Calculated properties

| Formula | Space group | Case | Theory | Remark | Result |
|---|---|---|---|---|---|
| isolated slab with 6 metal-atom layers built from bulk ferroelectric Pca21 Hf0.5Zr0.5O2 in the (010) orientation | - | polar axis [001], Hf planes alternating with Zr planes, NH-for-O substitution at a coverage of 2 per 27 Å² on each surface | r2SCAN+rVV10 | not checked against measurements; the bare film is only metastable | substitution energy relative to the clean slab, per O replaced by NH, with NH3 as reactant and H2O as by-product (negative if exothermic) 0.906 eV |
| monoclinic HfO2(001) hydroxylated to 7.6 bridged OH groups/nm² | - | Hf atom (bonded to 4 Cl, and to 3 O of the surface) of intact adsorbed HfCl4, adsorbed at an areal density of 0.95/nm² | r2SCAN ΔSCF on r2SCAN+rVV10 geometries | its lab check passed, but had no case like this; partly dissociated, with a bond stretched by over 18%; less sure for a transition metal in a compound | Hf 4f7/2 BE shift from the substrate signal 0.58 eV; initial-state contribution to the Hf 4f7/2 core-level shift relative to the substrate peak 0.49 eV; final-state component of the Hf 4f7/2 CLS (referenced to the substrate line) 0.09 eV |
| amorphous SnO2 | - | reaction Sn-O + H2O → Sn-OH + H-O of one molecule with one Sn-O bond, at one 2.22 Å bond picked as typical, with the attacked Sn bonded to 7 O, and the leaving O to 3 Sn at angles of 113° and 139° to the bond | r2SCAN on r2SCAN+rVV10 geometries | barely checked against measurements; a learned potential made the glass; probably about 0.2 eV too low, to judge by coupled cluster on molecules; the search is unsure in glasses with a metal; the attacked bond doesn't fully break | E(TS) − E(free molecule) − E(empty glass) 2.25 eV |
| cyclo[C(CH3)CH(SiI2)CHCHCH]* splitting into (MeCp)* and SiI2* on ScSi(010) (Sc/Si termination, axes c < a < b) | - | - | harmonic transition-state theory on RPBE//rev-vdW-DF2 | a reactant or product has no intact minimum | log10(kf/s⁻¹) at 200 °C 9.9; log10(kf/s⁻¹) at 300 °C 10.5; log10(kf/s⁻¹) at 400 °C 10.9 |
| diffusion of the Si self-interstitial along the coincidence interface of tetragonal MoSi2(110) with Ru(0001) | - | commensurate 7:19 supercell, rotated 4.2°, with Ru strained 1.6%/1.3% | r2SCAN meta-GGA | this method missed its lab check; an idealized interface; metastable, as the host can rebuild around the defect; the defect probably lies lower away from the interface | segregation energy relative to the same defect in bulk MoSi2 (negative = favourable) -2.97 eV |
| w-AlN | - | substitutional Tc impurity at the Al site (Tc_Al), net spin moment: 1 μB for charge +1, 0 μB for charge 0 | r2SCAN meta-GGA | such values missed their lab check | Franck–Condon energy EFC in final charge state +1, from the ground-state geometry of initial charge state 0 0.66 eV; Huang–Rhys factor S for relaxation in charge state +1 from the geometry of charge state 0 12; effective vibrational quantum ħΩ at charge +1 along the generalized coordinate Q between charge states +1 and 0 43 meV; Franck–Condon energy EFC in final charge state 0, from the ground-state geometry of initial charge state +1 0.65 eV; Huang–Rhys factor S for relaxation in charge state 0 from the geometry of charge state +1 12; effective vibrational quantum ħΩ at charge 0 along the generalized coordinate Q between charge states +1 and 0 43 meV |
| amorphous oxide with a metal composition of In:Ga:Zn = 2:1:3 | - | O atom (bonded to 2 In and 2 Zn; 2.46 Å from the defect) at an O vacancy (charge +2; the missing O was bonded to 3 In and 1 Zn; nearest metals In at 2.1 Å, In at 2.4 Å, In at 2.7 Å, Zn at 2.8 Å and Zn at 3.4 Å) | LAK on r2SCAN geometries | such values missed their lab check; a learned potential made the glass; includes a lasting rearrangement of the glass | ¹⁷O quadrupole coupling constant (C_Q) 3.27 MHz |
| zincblende ZnO with 16.7% Co cation substitution | - | unstressed, disorder represented by a single Zn40Co8O48 quasirandom cell | r2SCAN+rVV10 | not checked against measurements; a structure has almost no gap, so the k-mesh may be too coarse; an electronic state is unsure | relative energy with respect to the wurtzite phase 15.0 meV per formula unit |
| Pd_3/C54-TiSi2(001) (bare) | - | putative ground state, reactive adsorption included | RPBE | the same calculation in r2SCAN+rVV10 missed its lab check; may include a change of the surface itself; it reacts with the surface, and a lower structure may well be missing; this method wrongly makes the bulk metal magnetic; the thin slab distorts; the surface is metastable, as it has a lower form | formation energy per atom with respect to bulk metal -0.83 eV |
| N(CH3)2-precovered Mo(110) (4.5 N(CH3)2 per nm²) with adsorbed CH3CH2OH | - | cell cross-section 1.12 nm^2 | rev-vdW-DF2 | the layer rearranges into a higher form than its reference, and a lower one may exist | maximum C-H bond length within the adsorbate 1.11 angstrom; C–C bond length in the adsorbate 1.51 angstrom; d_C–O of the adsorbed species 1.43 angstrom; d_O–H of the adsorbed species 0.99 angstrom |
| otherwise adsorbate-free AlSb(110) surface | - | reaction Cl* + H* → HCl(g) (recombinative desorption) at two top atoms that face each other across a trough (Al-Cl and Sb-H), periodic surface cell, 1.61 nm² | rev-vdW-DF2//r2SCAN+rVV10 | r2SCAN+rVV10 missed its lab check on barriers; a lower path may exist; no saddle was found | activation barrier 1.24 eV |
| β-Si3N4(0001) with 6.0 NH2 and 6.0 NH per nm² | - | band of the twist of SiH2 bonded to I and N (mixed with the bend of NH bonded to two Si; one mode per cell) at the reacting site after the step N-H* + SiH2I2 → N-SiH2I* + HI, 1.5 nm² cell | r2SCAN+rVV10 | the product may have lower forms | share of the assigned vibration in the band 23 % |
| amorphous oxide of In and Zn in the atomic ratio 1:1 | - | In atom (bonded to 6 O; 3.49 Å from the defect) at an O vacancy holding one H (charge +1; as H on metal; the missing O was bonded to 1 In and 3 Zn; nearest metals In at 1.8 Å, Zn at 2.1 Å, Zn at 2.3 Å, Zn at 3.1 Å and Zn at 3.3 Å) | LAK on r2SCAN geometries | such values missed their lab check, which had only other elements; a learned potential made the glass; includes a lasting rearrangement of the glass | ¹¹⁵In C_Q 161 MHz |
| pristine ruthenium (0001) substrate | - | O atom (bonded to C and Ru, and to Ru of the surface; O-C 1.29 Å, O-Ru 2.12 Å, O-surface Ru 2.30 Å; one of 2 alike) of intact adsorbed Ru(acac)3, adsorbed at an areal density of 0.63/nm² | r2SCAN+rVV10 | partly dissociated, with a bond stretched by over 18% | height above the topmost non-hydrogen atom of the adsorbate-free surface 2.2 angstrom |
| amorphous In-Ga-Zn oxide (In:Ga:Zn = 1:4:1) | - | O atom (neighbours Ga at 1.89 Å (which has 4 O), Ga at 1.96 Å (4 O), Ga at 1.98 Å (4 O), Zn at 2.19 Å (4 O); 3.83 Å from the defect) at an O vacancy (charge +2; the missing O was bonded to 3 Ga; nearest metals Ga at 2.4 Å, Ga at 2.8 Å, Ga at 2.9 Å, Ga at 3.2 Å and Ga at 3.3 Å) | LAK with a full core hole on r2SCAN geometries | such values missed their lab check; a learned potential made the glass; includes a lasting rearrangement of the glass | O K-edge NEXAFS onset shift referenced to the same atom without the defect 0.13 eV; O K-edge absorption centroid shift relative to the same atom without the defect -0.26 eV |
| gas-phase ligand-exchange intermediate (reactants CuI + Al(CH3)2Cl, products CuCl + Al(CH3)2I) | - | total spin 0, having both the existing and the new bonds | ωB97M-V//ωB97X-D3(BJ) | not checked against measurements | 298 K enthalpy referenced to the isolated reactants -142.0 kJ mol⁻¹ |
| NbC | #225 | substitutional Be impurity at the C site (Be_C) | r2SCAN meta-GGA | not checked against measurements | Be impurity formation energy, referenced to bulk Be and diamond 1.70 eV |
| bare, unpassivated (10-10) GaN | - | F atom (in C5HF6O2; bonded to C; F-C 1.34 Å; one of 3 alike) of reacted hexafluoroacetylacetone (enol) (split into C5HF6O2 (on Ga and N) and H (on N)), adsorbed at an areal density of 1.01/nm² | r2SCAN ΔSCF on r2SCAN+rVV10 geometries | not checked against measurements; other products may be lower | core-level F 1s binding-energy shift (relative to F bonded to C in gaseous Hhfac, F-C 1.35 Å) -1.95 eV; initial-state part of the F 1s shift (relative to F bonded to C in gaseous Hhfac, F-C 1.35 Å) -0.55 eV; final-state (screening) part of the F 1s shift (relative to F bonded to C in gaseous Hhfac, F-C 1.35 Å) -1.40 eV |
| the reaction Co(CH3NC(CH3)NCH2)(Me-amd)* → Co(Me-amd)* + CH3NC(CH3)NCH2* on Co/Si-terminated CoSi2(110) | - | Me-amd: N,N'-dimethylacetamidinate | r2SCAN+rVV10//rev-vdW-DF2 | this method puts whole depositions too far uphill | reaction energy relative to isolated adsorbed species, without coadsorbate interactions -2.36 eV |
| gaseous CH3CCl3 | - | name: 1,1,1-trichloroethane | G0W0@ωB97X-D3(BJ)//ωB97X-D3(BJ) | not checked against measurements | EB of occupied level 8 (numbered from the HOMO, degenerate levels grouped) 24.2 eV; EB of occupied level 9 (numbered from the HOMO, degenerate levels grouped) 25.4 eV; EB of occupied level 10 (numbered from the HOMO, degenerate levels grouped) 29.1 eV |
| amorphous In-Ga-Zn oxide (In:Ga:Zn = 3:2:1) | - | O atom (bonded to 1 In and 2 Ga; 2.65 Å from the defect) at an O vacancy holding one H (charge -1; as H on metal; the missing O was bonded to 2 In and 2 Ga; nearest metals Ga at 1.6 Å, Ga at 1.7 Å, In at 2.5 Å, In at 2.9 Å and In at 3.5 Å) | HSE06 on r2SCAN geometries | such values missed their lab check; a learned potential made the glass; metals trap two of the electrons, and in HSE06 such forms are almost never as stable as charge +1; includes a lasting rearrangement of the glass | ¹⁷O quadrupole coupling constant (C_Q) 5.80 MHz |
| amorphous oxide of Ga and Zn in the atomic ratio 5:1 | - | Ga atom (neighbours O at 1.85, 1.88 and 1.89 Å; H at 1.56 Å; nearest metal Ga at 2.92 Å; 1.56 Å from the defect) at interstitial H (charge -1; as H on metal; nearest metals Ga at 1.6 Å, Ga at 2.6 Å, Ga at 2.7 Å, Ga at 2.8 Å and Zn at 2.9 Å) | HSE06 on r2SCAN geometries | such values missed their lab check; a learned potential made the glass; usually not the lowest form at this charge | C_Q (e²qQ/h) of ⁷¹Ga -27.8 MHz; asymmetry parameter η of the electric field gradient tensor 0.61 |
| alpha-Al2O3 | R-3c | Ga on Al's site next to Hf on Al's site, charge -1, atom: O with 2 Al at 1.77 to 1.78 Å and 1 Hf at 2.03 Å, 2.0 Å from the defect | HSE06 ΔSCF on r2SCAN geometries | such values missed their lab check | O 1s BE shift vs. pristine crystal -1.61 eV |
| the reaction Al(CH3CH(CH2)CH3)2(Cp)* → Al(CH3CH(CH2)CH3)(Cp)* + CH3CH(CH2)CH3* on Al/Cu-terminated η2-CuAl(001) (axes b < c < a) | - | - | optB88-vdW//rev-vdW-DF2 | the same calculation in rev-vdW-DF2 missed its lab check; an adsorbate's ring lies on the surface, and has nearly left its metal | transition-state energy relative to the adsorbed reactant 0.19 eV |
| 3C-SiC | - | substitutional Ir impurity at the Si site (Ir_Si), 3C polytype, charge 0, spin 1/2, about Cs symmetry, nucleus: Ir with 4 C at 1.99 to 2.00 Å, part of the defect and with the most spin | DD-PBE0 on HSE06 geometries | probably depends on the cell's size | integrated spin magnetization in the atom's Voronoi volume 0.209 electrons |
| amorphous In-Ga-Zn oxide (In:Ga:Zn = 1:3:2) | - | O atom (neighbours Ga at 1.79 Å (which has 4 O), Zn at 1.93 Å (5 O), In at 2.02 Å (4 O); 2.49 Å from the defect) at an O vacancy with one H 2.4 Å away (charge 0; as H on metal; the missing O was bonded to 2 In, 1 Ga and 1 Zn; the metals nearest to the vacant site are In at 2.0 Å, In at 2.1 Å, Ga at 2.2 Å, Zn at 2.5 Å and Zn at 3.6 Å) | r2SCAN meta-GGA | not checked against measurements; a learned potential made the glass; this form is never the stable one in HSE06 | Fermi contact coupling A_iso of ¹⁷O -30.0 MHz; ¹⁷O HFC tensor principal value of least magnitude -19.6 MHz; intermediate-magnitude principal value of the ¹⁷O hyperfine tensor -19.7 MHz; largest-magnitude ¹⁷O A-tensor principal component -50.7 MHz |
| interstitially incorporated Ru in amorphous WO3 | - | averaged over the lowest-energy site in each cell | HSE06 on r2SCAN geometries | not checked against measurements; a learned potential made the glass | (4+/3+) defect level above the top of the valence band 1.78 eV |
| SiO2 on (001)-oriented Si0.75Ge0.25 strained to match the silicon lattice | - | Si atom (bonded to 3 Si at 2.35 to 2.54 Å; 2.1 Å from the defect's centre; 6.2 Å into the Si0.75Ge0.25 from the interface) at a Ge vacancy (charge 0; 7.7 Å into the Si0.75Ge0.25 from the interface) in a stack | PBEsol ΔSCF on HSE06 geometries | atoms' shifts narrowly missed their lab check; one small model of the interface; the alloy is an ordered stand-in; the frozen core made Si's shifts 12% too large in test molecules | Si 2p binding energy minus its average over interior sites of the Si0.75Ge0.25 without the defect -0.13 eV; initial-state Si 2p CLS vs. the mean line of the defect-free Si0.75Ge0.25 interior 0.43 eV; Si 2p CLS, final-state term (zero at the mean line inside defect-free Si0.75Ge0.25) -0.56 eV |
| pristine Al(111) slab | - | band of the Al-F stretch of F bonded to Al and Mo (the lower in wavenumber of 2 such; 3 modes per cell) at the reacting site after the step MoF6 → MoF5* + F*, supercell cross-section 1.1 nm² | DFT (PBEsol) | such values missed their lab check in r2SCAN+rVV10; the product may have lower forms | intensity-weighted centroid of the harmonic frequencies 508 1/cm |
| Ga2O3 with an amorphous structure | - | O atom (bonded to 3 Ga; 2.17 Å from the defect) at interstitial H (charge +1; as a hydroxyl; nearest metals Ga at 2.4 Å, Ga at 2.5 Å, Ga at 3.0 Å, Ga at 3.1 Å and Ga at 3.2 Å) | LAK on r2SCAN geometries | such values missed their lab check; a learned potential made the glass; the sign means little, as η is near 1 | ¹⁷O quadrupole coupling constant (C_Q) -4.51 MHz |
| reaction Si2H6* + F* → SiH3SiH2* + HF* on Si-terminated IrSi(011) (axes b < a < c) precovered with 5.1 F per nm² | - | cell cross-section 1.57 nm^2 | harmonic transition-state theory on optB88-vdW//rev-vdW-DF2 | the same calculation in rev-vdW-DF2 missed its lab check on clean surfaces' barriers; a bond is so stretched that an adsorbate may be little more than its pieces; the barrier may be too high, as the path starts above the reactants' lowest state; the saddle has no imaginary mode on a rigid slab; DFT didn't follow the whole path | log10(k_rev/s⁻¹) at 300 °C, per site at unit coverages -3.0 |
| diamond (C) | - | Mo substitutional (Mo_C), charge +1, spin 1/2, about C2v symmetry, nucleus: Mo with 12 C at 1.85 to 2.57 Å, part of the defect and with the most spin | HSE06 hybrid DFT | - | integrated spin magnetization in the atom's Voronoi volume 0.761 electrons; PAW-sphere s spin population of the atom 0.005 electrons; p-orbital spin population in the atom's PAW sphere -0.004 electrons; d contribution to the site's PAW-sphere spin magnetisation 0.708 electrons |